Q: What does PET-OMat-S (machine-learned potential) give for ZnSn4Se5 (space group R-3m)?
A: The ΔEf is -0.42 eV per atom.

Task: estimate the DFT (LDA) result for monoclinic Sn2Al2Co (space group #12) (remark: doubtful: it includes the strain energy of another functional's geometry).
Answer: ΔEf -0.10 eV per atom

Task: estimate the rev-vdW-DF2 result for trigonal Y4SnS7 (space group #164).
Answer: ΔEf -1.90 eV per atom

Q: What does vdW-DF-cx give for rhombohedral AlRhSr2 (space group #160) (remark: doubtful: it includes the strain energy of another functional's geometry)?
A: The ΔEf is -0.43 eV per atom.

Q: What does PET-OMAD-S+D3(BJ) (machine-learned potential) give for triclinic ZnCd2SnSe4 (space group #1)?
A: The ΔEf is -0.42 eV per atom.

Task: estimate the r2SCAN+SOC result for trigonal Pt4Se7Te (space group #156) (remark: doubtful: it includes the strain energy of another functional's geometry).
Answer: ΔEf -0.41 eV per atom

Q: What does MACE-MPA-0+D3(BJ) (machine-learned potential) give for CaLu2O4 (space group Fd-3m)?
A: The ΔEf is -3.71 eV per atom.

Q: What does DFT-r2SCAN give for cubic Cu4CoNb (space group #216) (remark: doubtful: a missing or small moment may come from starting with too little spin, or none)?
A: The ΔEf is 0.13 eV per atom.

Q: What does DFT (LDA) give for rhombohedral Zn2Co3Nb2 (space group #166) (ferromagnetic order) (remark: doubtful: it includes the strain energy of another functional's geometry)?
A: The ΔEf is -0.17 eV per atom.

Task: estimate the DFT-r2SCAN result for cubic Co4RhTa (space group #216) (remark: doubtful).
Answer: ΔEf -0.19 eV per atom

Task: estimate the PET-OMAD-S (machine-learned potential) result for tetragonal Ga3ZnIr4Ca2 (space group #115).
Answer: ΔEf -0.47 eV per atom

Task: estimate the DFT-PBEsol result for Ba2Mg6SnSi2 (space group Cm).
Answer: ΔEf -0.29 eV per atom

Q: What does rSCAN give for orthorhombic AlPtCo5W (space group #38) (remark: doubtful: it includes the strain energy of another functional's geometry)?
A: The ΔEf is -0.05 eV per atom.

Q: What does MS-B86bl give for Nb4Fe5Ge (space group P4/mmm) (remark: doubtful: it includes the strain energy of another functional's geometry)?
A: The ΔEf is -0.08 eV per atom.

Q: What does DFT (LDA) give for MnNi2Al3 (space group P4/mmm) (remark: doubtful: it includes the strain energy of another functional's geometry)?
A: The ΔEf is -0.49 eV per atom.

Q: What does DFT-HSE06 give for cubic SnCaF6 (space group #225) (remark: doubtful: it includes the strain energy of another functional's geometry)?
A: The ΔEf is -3.21 eV per atom.

Q: What does MACE-MPA-0 (machine-learned potential) give for monoclinic BiCu2LaS4 (space group #10)?
A: The ΔEf is -0.70 eV per atom.

Task: estimate the PET-OMat-S (machine-learned potential) result for Ni3Fe3Cu2 (space group Cmmm).
Answer: ΔEf 0.03 eV per atom

Q: What does WC give for K6Na6BiP3 (space group Cm) (remark: doubtful: it includes the strain energy of another functional's geometry)?
A: The ΔEf is -0.36 eV per atom.

Q: What does MACE-MPA-0 (machine-learned potential) give for monoclinic LuY3Ca2O8 (space group #8)?
A: The ΔEf is -3.49 eV per atom.

Task: estimate the DFT-HSE06 result for tetragonal Rb2GeBr4 (space group #139).
Answer: ΔEf -1.39 eV per atom

Q: What does DFT-HSE06 give for orthorhombic Au6TiZr2Hf3 (space group #35)?
A: The ΔEf is -0.54 eV per atom.

Q: What does DFT-r2SCAN give for HfPd3Te2Se6 (space group P1)?
A: The ΔEf is -0.55 eV per atom.

Task: estimate the DFT-PBEsol result for cubic PbSn3Pd2 (space group #224).
Answer: ΔEf -0.36 eV per atom

Task: estimate the MACE-MPA-0 (machine-learned potential) result for Hf3Co8Au (space group R3m).
Answer: ΔEf -0.32 eV per atom

Task: estimate the DFT-r2SCAN result for Ca2TiSnO6 (space group Fm-3m).
Answer: ΔEf -2.89 eV per atom

Task: estimate the DFT-PBEsol result for tetragonal InHfTi (space group #129).
Answer: ΔEf 0.01 eV per atom

Task: estimate the RPA@r2SCAN result for tetragonal Mo5NbTiTa (space group #107).
Answer: ΔEf -0.11 eV per atom

Task: estimate the DFT (LDA) result for hexagonal MoWSeTe3 (space group #187) (remark: doubtful: it includes the strain energy of another functional's geometry).
Answer: ΔEf -0.30 eV per atom

Q: What does DFT-HSE06 give for rhombohedral OsNb3Zr (space group #160) (remark: doubtful: it includes the strain energy of another functional's geometry)?
A: The ΔEf is -0.21 eV per atom.

Q: What does DFT-r2SCAN give for MoWCoAl6 (space group P2)?
A: The ΔEf is -0.17 eV per atom.

Task: estimate the DFT-r2SCAN result for trigonal SnCaSeO6 (space group #149).
Answer: ΔEf -1.72 eV per atom